crystal, system, functional, remark, result
"methylated amorphous SiO2 (a model of SiOCH), with 2.8 Si-CH3 and 1.4 OH per nm²", "NH3 adsorbed on a full inhibitor layer of bis(dimethylamino)dimethylsilane (bound by SiMe2(NMe2)2 + H* → SiC4H12N* + C2H7N; 0.7 per nm²), 1.45 nm² cell", r²SCAN+rVV10, one patch of a glass that a learned potential made; the slab may have a lower form, "change in the cell's dipole moment on adsorption (positive if its positive end points outward) -0.11 e Å; zero-point vibrational energy correction to E_ads 0.05 eV; adsorption entropy ΔS_ads at 250 °C and 1 bar, harmonic approximation -106 J/(mol K)"
amorphous Si3N4 with 4.3 NH2 and 4.3 NH per nm², "H2O adsorbed on a full inhibitor layer of methanesulfonic acid (bound by MeSO3H + NH2* → CH3SO3* + NH3; 3.4 per nm²), 1.16 nm² cell", r²SCAN+rVV10, one patch of a glass that a learned potential made; the slab has a lower form, "change in the cell's dipole moment on adsorption (positive if its positive end points outward) 0.09 e Å; zero-point vibrational energy correction to E_ads 0.10 eV; adsorption entropy ΔS_ads at 250 °C and 1 bar, harmonic approximation -135 J/(mol K)"
"bare WC(0001), ending in W", "HfCl4 adsorbed, 0.88 nm² cell", r²SCAN+rVV10, "a lower, reacted state exists; the adsorbed molecule has a nearly broken bond", "change in the cell's dipole moment on adsorption (positive if its positive end points outward) 0.18 e Å; adsorption-induced change in work function, ΔW -0.40 eV; zero-point vibrational energy correction to E_ads 0.02 eV; adsorption entropy ΔS_ads at 250 °C and 1 bar, harmonic approximation -182 J/(mol K)"
bare Cu(111), "H2 adsorbed on a full inhibitor layer of methanethiol (bound by MeSH → CH3S* + ½ H2; 6.1 per nm²), 1.48 nm² cell", r²SCAN+rVV10, -, "change in the cell's dipole moment on adsorption (positive if its positive end points outward) -0.01 e Å; adsorption-induced change in work function, ΔW 0.01 eV; zero-point vibrational energy correction to E_ads 0.05 eV; adsorption entropy ΔS_ads at 250 °C and 1 bar, harmonic approximation -71 J/(mol K)"
"model native oxide of W: a-WO3, 4.1 OH nm⁻²", "acetic acid adsorbed, 1.46 nm² cell", r²SCAN+rVV10, one patch of a glass that a learned potential made, "change in the cell's dipole moment on adsorption (positive if its positive end points outward) 0.27 e Å; zero-point vibrational energy correction to E_ads 0.05 eV; adsorption entropy ΔS_ads at 250 °C and 1 bar, harmonic approximation -181 J/(mol K)"
bare Ru(0001) surface, "butylamine adsorbed, 1.01 nm² cell", r²SCAN+rVV10, -, "change in the cell's dipole moment on adsorption (positive if its positive end points outward) 0.73 e Å; adsorption-induced change in work function, ΔW -1.31 eV; zero-point vibrational energy correction to E_ads 0.02 eV; adsorption entropy ΔS_ads at 250 °C and 1 bar, harmonic approximation -190 J/(mol K)"
"OH-terminated disordered RuO2 layer on Ru(0001) at 3.8 OH/nm², modelling native ruthenium oxide", "pyridine adsorbed, 1.57 nm² cell", r²SCAN+rVV10, includes a rearrangement of the surface; one patch of a glass that a learned potential made, "change in the cell's dipole moment on adsorption (positive if its positive end points outward) 0.86 e Å; adsorption-induced change in work function, ΔW -0.98 eV; zero-point vibrational energy correction to E_ads 0.07 eV; adsorption entropy ΔS_ads at 250 °C and 1 bar, harmonic approximation -174 J/(mol K)"
TiN(111) capped with a complete F layer in place of the next N layer, "(dimethylamino)trimethylsilane adsorbed, 0.93 nm² cell", r²SCAN+rVV10, -, "change in the cell's dipole moment on adsorption (positive if its positive end points outward) 0.07 e Å; adsorption-induced change in work function, ΔW -0.13 eV; zero-point vibrational energy correction to E_ads 0.02 eV; adsorption entropy ΔS_ads at 250 °C and 1 bar, harmonic approximation -165 J/(mol K)"
bare W(110) surface, "(3-aminopropyl)triethoxysilane adsorbed, 1.13 nm² cell", r²SCAN+rVV10, -, "change in the cell's dipole moment on adsorption (positive if its positive end points outward) 1.52 e Å; adsorption-induced change in work function, ΔW -2.43 eV; zero-point vibrational energy correction to E_ads -0.01 eV; adsorption entropy ΔS_ads at 250 °C and 1 bar, harmonic approximation -253 J/(mol K)"
OH-terminated amorphous Al2O3 (7.2 OH nm⁻²), "tricarbonyl(trimethylenemethane)ruthenium adsorbed, 1.11 nm² cell", r²SCAN+rVV10, one patch of a glass that a learned potential made; the slab has a lower form, "change in the cell's dipole moment on adsorption (positive if its positive end points outward) 0.16 e Å; zero-point vibrational energy correction to E_ads 0.03 eV; adsorption entropy ΔS_ads at 250 °C and 1 bar, harmonic approximation -181 J/(mol K)"
m-ZrO2(-111) hydroxylated with 4.5 bridging OH nm⁻², "bis(cyclopentadienyl)dihydridomolybdenum adsorbed, 1.33 nm² cell", r²SCAN+rVV10, includes a rearrangement of the surface, "change in the cell's dipole moment on adsorption (positive if its positive end points outward) 0.74 e Å; zero-point vibrational energy correction to E_ads 0.02 eV; adsorption entropy ΔS_ads at 250 °C and 1 bar, harmonic approximation -179 J/(mol K)"
bare a-HfO2, "HfCl4 adsorbed, 1.19 nm² cell", r²SCAN+rVV10, one patch of a glass that a learned potential made; the adsorbed molecule has a nearly broken bond, "change in the cell's dipole moment on adsorption (positive if its positive end points outward) -0.71 e Å; zero-point vibrational energy correction to E_ads 0.02 eV; adsorption entropy ΔS_ads at 250 °C and 1 bar, harmonic approximation -179 J/(mol K)"
"H-terminated Si(100)-(2×1), one H per surface dimer atom", "HfCl4 adsorbed, 1.18 nm² cell", r²SCAN+rVV10, -, "change in the cell's dipole moment on adsorption (positive if its positive end points outward) -0.26 e Å; zero-point vibrational energy correction to E_ads 0.01 eV; adsorption entropy ΔS_ads at 250 °C and 1 bar, harmonic approximation -160 J/(mol K)"
"AlN(0001), with NH2 on three in four of the top Al atoms and NH3 on the rest", "HfI4 adsorbed, 1.00 nm² cell", r²SCAN+rVV10, the polar slab has an unscreened field, "change in the cell's dipole moment on adsorption (positive if its positive end points outward) -1.59 e Å; zero-point vibrational energy correction to E_ads 0.08 eV; adsorption entropy ΔS_ads at 250 °C and 1 bar, harmonic approximation -224 J/(mol K)"
OH-terminated amorphous TiO2 (4.1 OH nm⁻²), "H2 adsorbed on a full inhibitor layer of acetic acid (bound by AcOH + OH* → C2H3O2* + H2O; 4.1 per nm²), 1.46 nm² cell", r²SCAN+rVV10, one patch of a glass that a learned potential made, "change in the cell's dipole moment on adsorption (positive if its positive end points outward) -0.02 e Å; zero-point vibrational energy correction to E_ads 0.06 eV; adsorption entropy ΔS_ads at 250 °C and 1 bar, harmonic approximation -75 J/(mol K)"
"amorphous MoO3, OH coverage 4.1 nm⁻² (native MoOx model)", "H2O adsorbed on a full inhibitor layer of aniline (bound by aniline + OH* → C6H6N* + H2O; 2.7 per nm²), 1.46 nm² cell", r²SCAN+rVV10, one patch of a glass that a learned potential made, "change in the cell's dipole moment on adsorption (positive if its positive end points outward) 0.06 e Å; zero-point vibrational energy correction to E_ads 0.11 eV; adsorption entropy ΔS_ads at 250 °C and 1 bar, harmonic approximation -150 J/(mol K)"
bare Mo(110) surface, "trimethylgallium adsorbed, 1.12 nm² cell", r²SCAN+rVV10, "a lower, reacted state exists", "change in the cell's dipole moment on adsorption (positive if its positive end points outward) 0.39 e Å; adsorption-induced change in work function, ΔW -0.66 eV; zero-point vibrational energy correction to E_ads -0.02 eV; adsorption entropy ΔS_ads at 250 °C and 1 bar, harmonic approximation -213 J/(mol K)"
bare Pt(111) surface, "(1-ethyl-1,4-cyclohexadiene)(ethylbenzene)ruthenium adsorbed, 1.07 nm² cell", r²SCAN+rVV10, crowded by its periodic images; its electronic state is in doubt; the adsorbed molecule has a nearly broken bond, "change in the cell's dipole moment on adsorption (positive if its positive end points outward) 1.13 e Å; adsorption-induced change in work function, ΔW -1.92 eV; zero-point vibrational energy correction to E_ads -0.08 eV; adsorption entropy ΔS_ads at 250 °C and 1 bar, harmonic approximation -240 J/(mol K)"
Cu2O(100) with 5.6 bridging OH per nm² (a model of copper's native oxide), "H2O adsorbed on a full inhibitor layer of aniline (bound by aniline + OH* → C6H6N* + H2O; 4.2 per nm²), 1.43 nm² cell", r²SCAN+rVV10, -, "change in the cell's dipole moment on adsorption (positive if its positive end points outward) 0.11 e Å; zero-point vibrational energy correction to E_ads 0.09 eV; adsorption entropy ΔS_ads at 250 °C and 1 bar, harmonic approximation -141 J/(mol K)"
"wurtzite CoO(0001) with 5.7 bridging OH per nm² (a model of cobalt's native oxide), carrying the product of MoCl5 → MoCl4* + Cl*", "H2 adsorbed, 1.40 nm² cell", r²SCAN+rVV10, the precursor's own reaction is doubtful, "change in the cell's dipole moment on adsorption (positive if its positive end points outward) 0.01 e Å; zero-point vibrational energy correction to E_ads 0.12 eV; adsorption entropy ΔS_ads at 250 °C and 1 bar, harmonic approximation -105 J/(mol K)"